Computed values

compound; space group; case; measured; theory; remark; result
chalcopyrite-type zinc silicon diphosphide; -; Ca-on-Zn substitution, substituted fraction x = 1/8; undoped ZnSiP2 (chalcopyrite, I-42d): band gap 2.07 eV (298 K, pseudodirect, possibly indirect); evGW0@r2SCAN; -; "calculated widest gap in the density of states around EF 1.792 eV; calculated energy of the lowest unoccupied state relative to the highest occupied state 1.792 eV"
caesium hexafluoroplatinate(IV); No. 164; Sr-on-Cs substitution, Sr doping level: 25%; -; r2SCAN meta-GGA; -; "a 6.287 Å; cell length c 4.853 Å; average distance from the dopant site to its 12 nearest neighbors 2.968 Å; volume change per atom -4.372 %"
SnGeSi4(1 0 0); No. 119; 6.0 Å film with H-terminated surfaces; -; optPBE-vdW; doubtful: it includes the strain energy of another functional's geometry; surface formation energy with respect to the bulk and H2 molecules 0.289 J/m²
Cd2SnGeAs4; C2; -; -; MS-PBEl; -; mixing energy relative to CdSnAs2 and CdGeAs2 in the I-42d structure 3.021 meV per atom
Ru3PtCu2Al2; Fmmm; -; -; r2SCAN meta-GGA; -; mean separation ⟨d⟩ between ruthenium and its 12 closest neighbors 2.704 Å
ordered Ba0.25Ca0.75Al2; No. 160; neutral Ba antisite on the Ca site (next to 12 Al, 3 Ba and 1 Ca), 48-atom host supercell; -; r2SCAN meta-GGA; -; DOS near EF (about ±0.4 eV) 0.476 states/eV per atom
RbNaCdO2; No. 15; -; -; r2SCAN+D3(BJ)-ATM; -; calculated Eg^dir 1.736 eV
Fr2Te3; Cc; Bi substituting for Te (5-fold site), 1 in 18; -; HSE06 hybrid DFT; doubtful: a missing or small moment may come from starting with too little spin, or none; calculated energy of the lowest unoccupied state relative to the highest occupied state 0.000 eV
ordered In0.375Ga0.625N; No. 6; neutral Ga vacancy defect (site 4 of 5), 32-atom simulation cell, with respect to the elemental phases; -; r2SCAN meta-GGA; -; formation energy E_f 7.27 eV
Yb3Si5; P31m; Sn substituting for Si (3-fold site), 1 in 15; -; HSE06 hybrid DFT; doubtful: it includes the strain energy of another functional's geometry; energy of substitution 0.16 eV
W3MoS6Se2; Imm2; Cl substituting for Se, 1 in 4; -; r2SCAN+rVV10; -; energy of substitution 0.91 eV
TaRh5Ga4; P4/mmm; (110) surface, 4.1 Å film; -; HSE06 hybrid DFT; -; calculated VBM–CBM gap 0.00 eV